Computed values

LDA on r²SCAN+rVV10 geometries predicts that a free-standing (111) film of 5 cation layers cut from cubic (Fm-3m) ZrO2 (in-plane lattice relaxed, with areas as cut, bare, held to its symmetry) (remark: not checked against measurements) has a parent-crystal ΔE vs. bulk monoclinic (P21/c) of 94.9 meV per cation.
one-shot HSE06 on r²SCAN+rVV10 orbitals and geometries predicts that an isolated slab with 2 metal-atom layers built from bulk ferroelectric Pca21 Hf0.5Zr0.5O2 in the (100) orientation (bulk polarization along c, layer-by-layer Hf/Zr ordering, no adsorbates, face labels follow the as-cut polarization) (remark: not checked against measurements) has a parent-crystal ΔE vs. bulk monoclinic (P21/c) of 66.1 meV per cation.
one-shot HSE06 on r²SCAN+rVV10 orbitals and geometries gives an isolated slab with 4 metal-atom layers built from bulk ferroelectric Pca21 HfO2 in the (001) orientation (polarization along c, H2O adsorbed on both sides, 2 per side per 26 Å² surface cell) (remark: not checked against measurements) a parent-crystal ΔE vs. bulk monoclinic (P21/c) of 71.9 meV per cation.